With HSE06 + SOC, we obtain for electrons in Y2O2(CN2) (P63/mmc) a Seebeck coefficient at 300 K and a carrier concentration of 1e+18 cm⁻³ of -470 uV/K, a Seebeck coefficient at 300 K and a carrier concentration of 1e+19 cm⁻³ of -275 uV/K, a Seebeck coefficient at 300 K and a carrier concentration of 1e+20 cm⁻³ of -108 uV/K and a Seebeck coefficient at 300 K and a carrier concentration of 1e+21 cm⁻³ of -31 uV/K. Calculations on electrons in BiSc3(BO3)4 (R32) with HSE06 + SOC yield a Seebeck coefficient at 300 K and a carrier concentration of 1e+18 cm⁻³ of -669 uV/K, a Seebeck coefficient at 300 K and a carrier concentration of 1e+19 cm⁻³ of -472 uV/K, a Seebeck coefficient at 300 K and a carrier concentration of 1e+20 cm⁻³ of -280 uV/K and a Seebeck coefficient at 300 K and a carrier concentration of 1e+21 cm⁻³ of -118 uV/K. With HSE06 + SOC, we obtain for free carriers (electrons) in TlC₄O₂F₂ (No. 2) a Seebeck coefficient at 300 K and a carrier concentration of 1e+18 cm⁻³ of -507 uV/K, a Seebeck coefficient at 300 K and a carrier concentration of 1e+19 cm⁻³ of -311 uV/K, a Seebeck coefficient at 300 K and a carrier concentration of 1e+20 cm⁻³ of -134 uV/K and a Seebeck coefficient at 300 K and a carrier concentration of 1e+21 cm⁻³ of -25 uV/K. Calculations on holes in Sb2Se3 (C2/m) with r2SCAN + SOC (remark: The undoped crystal's own electrons and holes change the coefficient by 10 μV/K or more up to 10¹⁸ per cm³ at 600 K and up to 10¹⁹ at 900 K, and the second set's often at heavier doping and lower temperature too. Those values, of which some even have their sign reversed, hang on the gap, and on giving electrons and holes the same relaxation time. r2SCAN usually makes a gap too narrow. HSE06 gives these bands a gap of 0.75 eV) yield a Seebeck coefficient at 300 K and a carrier concentration of 1e+18 cm⁻³ of 490 uV/K, a Seebeck coefficient at 300 K and a carrier concentration of 1e+19 cm⁻³ of 300 uV/K, a Seebeck coefficient at 300 K and a carrier concentration of 1e+20 cm⁻³ of 152 uV/K and a Seebeck coefficient at 300 K and a carrier concentration of 1e+21 cm⁻³ of 66 uV/K. Calculations on holes in Ba2Ca2Sb2S (I4/mmm) with HSE06 + SOC yield a Seebeck coefficient at 300 K and a carrier concentration of 1e+18 cm⁻³ of 407 uV/K, a Seebeck coefficient at 300 K and a carrier concentration of 1e+19 cm⁻³ of 223 uV/K, a Seebeck coefficient at 300 K and a carrier concentration of 1e+20 cm⁻³ of 96 uV/K and a Seebeck coefficient at 300 K and a carrier concentration of 1e+21 cm⁻³ of 17 uV/K. Calculations on hole-type charge carriers in Y₃TaO₇ (No. 2) with HSE06 + SOC yield a Seebeck coefficient at 300 K and a carrier concentration of 1e+18 cm⁻³ of 681 uV/K, a Seebeck coefficient at 300 K and a carrier concentration of 1e+19 cm⁻³ of 483 uV/K, a Seebeck coefficient at 300 K and a carrier concentration of 1e+20 cm⁻³ of 289 uV/K and a Seebeck coefficient at 300 K and a carrier concentration of 1e+21 cm⁻³ of 118 uV/K. Calculations on hole-type charge carriers in Ag₂MgSiTe₄ (No. 121) with HSE06 + SOC yield a Seebeck coefficient at 300 K and a carrier concentration of 1e+18 cm⁻³ of 391 uV/K, a Seebeck coefficient at 300 K and a carrier concentration of 1e+19 cm⁻³ of 217 uV/K, a Seebeck coefficient at 300 K and a carrier concentration of 1e+20 cm⁻³ of 111 uV/K and a Seebeck coefficient at 300 K and a carrier concentration of 1e+21 cm⁻³ of 50 uV/K. With HSE06 + SOC, we obtain for free carriers (electrons) in InSbO₄ (No. 14) a Seebeck coefficient at 300 K and a carrier concentration of 1e+18 cm⁻³ of -316 uV/K, a Seebeck coefficient at 300 K and a carrier concentration of 1e+19 cm⁻³ of -137 uV/K and a Seebeck coefficient at 300 K and a carrier concentration of 1e+20 cm⁻³ of -36 uV/K. With r2SCAN + SOC, we obtain for hole-type charge carriers in ilmenite-type AgBiO₃ (remark: The undoped crystal's own electrons and holes change the coefficient by 10 μV/K or more up to 10²¹ per cm³ at 300 K, up to 10²¹ at 600 K and up to 10²¹ at 900 K, and the second set's often at heavier doping and lower temperature too. Those values, of which some even have their sign reversed, hang on the overlap, and on giving electrons and holes the same relaxation time. r2SCAN can close a real gap. HSE06 gives these bands no gap) a Seebeck coefficient at 300 K and a carrier concentration of 1e+18 cm⁻³ of -20 uV/K, a Seebeck coefficient at 300 K and a carrier concentration of 1e+19 cm⁻³ of -19 uV/K, a Seebeck coefficient at 300 K and a carrier concentration of 1e+20 cm⁻³ of -9 uV/K and a Seebeck coefficient at 300 K and a carrier concentration of 1e+21 cm⁻³ of 56 uV/K. With HSE06 + SOC, we obtain for holes in Ba3Si4P6 (P21/m) a Seebeck coefficient at 300 K and a carrier concentration of 1e+18 cm⁻³ of 408 uV/K, a Seebeck coefficient at 300 K and a carrier concentration of 1e+19 cm⁻³ of 219 uV/K, a Seebeck coefficient at 300 K and a carrier concentration of 1e+20 cm⁻³ of 93 uV/K and a Seebeck coefficient at 300 K and a carrier concentration of 1e+21 cm⁻³ of 39 uV/K. With HSE06 + SOC, we obtain for holes in orthorhombic CaZrO3 (Pnma) a Seebeck coefficient at 300 K and a carrier concentration of 1e+18 cm⁻³ of 644 uV/K, a Seebeck coefficient at 300 K and a carrier concentration of 1e+19 cm⁻³ of 447 uV/K, a Seebeck coefficient at 300 K and a carrier concentration of 1e+20 cm⁻³ of 263 uV/K and a Seebeck coefficient at 300 K and a carrier concentration of 1e+21 cm⁻³ of 138 uV/K. With r2SCAN + SOC, we obtain for electrons in Ag9BS6 (P1) (remark: The undoped crystal's own electrons and holes change the coefficient by 10 μV/K or more up to 10¹⁸ per cm³ at 900 K, and the second set's often at heavier doping and lower temperature too. Those values hang on the gap, and on giving electrons and holes the same relaxation time. r2SCAN usually makes a gap too narrow. HSE06 gives these bands a gap of 1.17 eV) a Seebeck coefficient at 300 K and a carrier concentration of 1e+18 cm⁻³ of -268 uV/K, a Seebeck coefficient at 300 K and a carrier concentration of 1e+19 cm⁻³ of -105 uV/K and a Seebeck coefficient at 300 K and a carrier concentration of 1e+20 cm⁻³ of -30 uV/K. With r2SCAN + SOC, we obtain for hole-type charge carriers in Cu₂Ga₂TeS₃ (No. 5) (remark: The undoped crystal's own electrons and holes change the coefficient by 10 μV/K or more up to 10¹⁸ per cm³ at 900 K, and the second set's often at heavier doping and lower temperature too. Those values hang on the gap, and on giving electrons and holes the same relaxation time. r2SCAN usually makes a gap too narrow. HSE06 gives these bands a gap of 1.74 eV) a Seebeck coefficient at 300 K and a carrier concentration of 1e+18 cm⁻³ of 482 uV/K, a Seebeck coefficient at 300 K and a carrier concentration of 1e+19 cm⁻³ of 292 uV/K, a Seebeck coefficient at 300 K and a carrier concentration of 1e+20 cm⁻³ of 148 uV/K and a Seebeck coefficient at 300 K and a carrier concentration of 1e+21 cm⁻³ of 78 uV/K. Calculations on hole-type charge carriers in CsMgH₃ (No. 166) with HSE06 + SOC yield a Seebeck coefficient at 300 K and a carrier concentration of 1e+18 cm⁻³ of 638 uV/K, a Seebeck coefficient at 300 K and a carrier concentration of 1e+19 cm⁻³ of 440 uV/K, a Seebeck coefficient at 300 K and a carrier concentration of 1e+20 cm⁻³ of 247 uV/K and a Seebeck coefficient at 300 K and a carrier concentration of 1e+21 cm⁻³ of 88 uV/K. With HSE06 + SOC, we obtain for free carriers (electrons) in AlSiSe (No. 166) a Seebeck coefficient at 300 K and a carrier concentration of 1e+18 cm⁻³ of -542 uV/K, a Seebeck coefficient at 300 K and a carrier concentration of 1e+19 cm⁻³ of -345 uV/K, a Seebeck coefficient at 300 K and a carrier concentration of 1e+20 cm⁻³ of -158 uV/K and a Seebeck coefficient at 300 K and a carrier concentration of 1e+21 cm⁻³ of -37 uV/K. Calculations on hole-type charge carriers in PdB₂O₄ (No. 122) with r2SCAN + SOC (remark: The undoped crystal's own electrons and holes change the coefficient by 10 μV/K or more up to 10¹⁹ per cm³ at 900 K, and the second set's often at heavier doping and lower temperature too. Those values hang on the gap, and on giving electrons and holes the same relaxation time. r2SCAN usually makes a gap too narrow. HSE06 gives these bands a gap of 2.92 eV) yield a Seebeck coefficient at 300 K and a carrier concentration of 1e+18 cm⁻³ of 691 uV/K, a Seebeck coefficient at 300 K and a carrier concentration of 1e+19 cm⁻³ of 493 uV/K, a Seebeck coefficient at 300 K and a carrier concentration of 1e+20 cm⁻³ of 296 uV/K and a Seebeck coefficient at 300 K and a carrier concentration of 1e+21 cm⁻³ of 102 uV/K. Calculations on hole-type charge carriers in ErAgGe (No. 189) with r2SCAN + SOC (remark: The undoped crystal's own electrons and holes change the coefficient by 10 μV/K or more up to 10²⁰ per cm³ at 300 K, up to 10²¹ at 600 K and up to 10²¹ at 900 K, and the second set's often at heavier doping and lower temperature too. Those values, of which some even have their sign reversed, hang on the overlap, and on giving electrons and holes the same relaxation time. r2SCAN can close a real gap. In the DFT code and without spin-orbit coupling, HSE06 gives these bands no gap) yield a Seebeck coefficient at 300 K and a carrier concentration of 1e+18 cm⁻³ of -17 uV/K, a Seebeck coefficient at 300 K and a carrier concentration of 1e+19 cm⁻³ of -17 uV/K, a Seebeck coefficient at 300 K and a carrier concentration of 1e+20 cm⁻³ of -14 uV/K and a Seebeck coefficient at 300 K and a carrier concentration of 1e+21 cm⁻³ of 30 uV/K. With HSE06 + SOC, we obtain for free carriers (electrons) in HgCd₄Se₅ (No. 160) a Seebeck coefficient at 300 K and a carrier concentration of 1e+18 cm⁻³ of -189 uV/K and a Seebeck coefficient at 300 K and a carrier concentration of 1e+19 cm⁻³ of -61 uV/K. Calculations on free carriers (electrons) in SrCaGa₄O₈ (No. 44) with HSE06 + SOC yield a Seebeck coefficient at 300 K and a carrier concentration of 1e+18 cm⁻³ of -365 uV/K, a Seebeck coefficient at 300 K and a carrier concentration of 1e+19 cm⁻³ of -178 uV/K and a Seebeck coefficient at 300 K and a carrier concentration of 1e+20 cm⁻³ of -52 uV/K. With r2SCAN + SOC, we obtain for electrons in Mg4B6O13 (I-43m) a Seebeck coefficient at 300 K and a carrier concentration of 1e+18 cm⁻³ of -430 uV/K, a Seebeck coefficient at 300 K and a carrier concentration of 1e+19 cm⁻³ of -237 uV/K, a Seebeck coefficient at 300 K and a carrier concentration of 1e+20 cm⁻³ of -83 uV/K and a Seebeck coefficient at 300 K and a carrier concentration of 1e+21 cm⁻³ of -20 uV/K. With HSE06 + SOC, we obtain for electrons in Ba2SeS (R-3m) a Seebeck coefficient at 300 K and a carrier concentration of 1e+18 cm⁻³ of -497 uV/K, a Seebeck coefficient at 300 K and a carrier concentration of 1e+19 cm⁻³ of -301 uV/K, a Seebeck coefficient at 300 K and a carrier concentration of 1e+20 cm⁻³ of -126 uV/K and a Seebeck coefficient at 300 K and a carrier concentration of 1e+21 cm⁻³ of -31 uV/K. Calculations on free carriers (electrons) in InAsS₃ (No. 36) with HSE06 + SOC yield a Seebeck coefficient at 300 K and a carrier concentration of 1e+18 cm⁻³ of -442 uV/K, a Seebeck coefficient at 300 K and a carrier concentration of 1e+19 cm⁻³ of -250 uV/K, a Seebeck coefficient at 300 K and a carrier concentration of 1e+20 cm⁻³ of -95 uV/K and a Seebeck coefficient at 300 K and a carrier concentration of 1e+21 cm⁻³ of -33 uV/K. With HSE06 + SOC, we obtain for hole-type charge carriers in Sr₃Al₄O₉ (No. 2) (remark: The holes are so heavy that they may hop rather than move in bands, which the calculation assumes) a Seebeck coefficient at 300 K and a carrier concentration of 1e+18 cm⁻³ of 750 uV/K, a Seebeck coefficient at 300 K and a carrier concentration of 1e+19 cm⁻³ of 551 uV/K, a Seebeck coefficient at 300 K and a carrier concentration of 1e+20 cm⁻³ of 353 uV/K and a Seebeck coefficient at 300 K and a carrier concentration of 1e+21 cm⁻³ of 158 uV/K. Calculations on free carriers (electrons) in K₃Cu₃P₂ (No. 166) with r2SCAN + SOC yield a Seebeck coefficient at 300 K and a carrier concentration of 1e+18 cm⁻³ of -516 uV/K, a Seebeck coefficient at 300 K and a carrier concentration of 1e+19 cm⁻³ of -320 uV/K, a Seebeck coefficient at 300 K and a carrier concentration of 1e+20 cm⁻³ of -144 uV/K and a Seebeck coefficient at 300 K and a carrier concentration of 1e+21 cm⁻³ of -48 uV/K. Calculations on hole-type charge carriers in fluorite-type UN₂ with HSE06 + SOC yield a Seebeck coefficient at 300 K and a carrier concentration of 1e+18 cm⁻³ of 694 uV/K, a Seebeck coefficient at 300 K and a carrier concentration of 1e+19 cm⁻³ of 496 uV/K, a Seebeck coefficient at 300 K and a carrier concentration of 1e+20 cm⁻³ of 300 uV/K and a Seebeck coefficient at 300 K and a carrier concentration of 1e+21 cm⁻³ of 126 uV/K. Calculations on hole-type charge carriers in Li₂PtH₆ (No. 225) with r2SCAN + SOC yield a Seebeck coefficient at 300 K and a carrier concentration of 1e+18 cm⁻³ of 709 uV/K, a Seebeck coefficient at 300 K and a carrier concentration of 1e+19 cm⁻³ of 512 uV/K, a Seebeck coefficient at 300 K and a carrier concentration of 1e+20 cm⁻³ of 319 uV/K and a Seebeck coefficient at 300 K and a carrier concentration of 1e+21 cm⁻³ of 149 uV/K. Calculations on hole-type charge carriers in Ca₂CdAs₂ (No. 36) with r2SCAN + SOC yield a Seebeck coefficient at 300 K and a carrier concentration of 1e+18 cm⁻³ of 421 uV/K, a Seebeck coefficient at 300 K and a carrier concentration of 1e+19 cm⁻³ of 237 uV/K, a Seebeck coefficient at 300 K and a carrier concentration of 1e+20 cm⁻³ of 102 uV/K and a Seebeck coefficient at 300 K and a carrier concentration of 1e+21 cm⁻³ of 44 uV/K. Calculations on free carriers (electrons) in 2H β-GaSe with HSE06 + SOC yield a Seebeck coefficient at 300 K and a carrier concentration of 1e+18 cm⁻³ of -507 uV/K, a Seebeck coefficient at 300 K and a carrier concentration of 1e+19 cm⁻³ of -331 uV/K, a Seebeck coefficient at 300 K and a carrier concentration of 1e+20 cm⁻³ of -177 uV/K and a Seebeck coefficient at 300 K and a carrier concentration of 1e+21 cm⁻³ of -46 uV/K. Calculations on hole-type charge carriers in Ba₂GeO₂S₂ (No. 11) with r2SCAN + SOC yield a Seebeck coefficient at 300 K and a carrier concentration of 1e+18 cm⁻³ of 632 uV/K, a Seebeck coefficient at 300 K and a carrier concentration of 1e+19 cm⁻³ of 434 uV/K, a Seebeck coefficient at 300 K and a carrier concentration of 1e+20 cm⁻³ of 237 uV/K and a Seebeck coefficient at 300 K and a carrier concentration of 1e+21 cm⁻³ of 53 uV/K. With HSE06 + SOC, we obtain for free carriers (electrons) in K₃AlF₆ (No. 225) a Seebeck coefficient at 300 K and a carrier concentration of 1e+18 cm⁻³ of -417 uV/K, a Seebeck coefficient at 300 K and a carrier concentration of 1e+19 cm⁻³ of -225 uV/K and a Seebeck coefficient at 300 K and a carrier concentration of 1e+20 cm⁻³ of -75 uV/K. Calculations on holes in ScIrSi (Pnma) with r2SCAN + SOC (remark: The undoped crystal's own electrons and holes change the coefficient by 10 μV/K or more up to 10²¹ per cm³ at 300 K, up to 10²¹ at 600 K and up to 10²¹ at 900 K, and the second set's often at heavier doping and lower temperature too. Those values, of which some even have their sign reversed, hang on the overlap, and on giving electrons and holes the same relaxation time. HSE06 gives these bands no gap) yield a Seebeck coefficient at 300 K and a carrier concentration of 1e+18 cm⁻³ of -7 uV/K, a Seebeck coefficient at 300 K and a carrier concentration of 1e+19 cm⁻³ of -7 uV/K, a Seebeck coefficient at 300 K and a carrier concentration of 1e+20 cm⁻³ of -6 uV/K and a Seebeck coefficient at 300 K and a carrier concentration of 1e+21 cm⁻³ of -1 uV/K. Calculations on free carriers (electrons) in Ca₃(BO₃)₂ (No. 167) with r2SCAN + SOC yield a Seebeck coefficient at 300 K and a carrier concentration of 1e+18 cm⁻³ of -416 uV/K, a Seebeck coefficient at 300 K and a carrier concentration of 1e+19 cm⁻³ of -224 uV/K and a Seebeck coefficient at 300 K and a carrier concentration of 1e+20 cm⁻³ of -75 uV/K.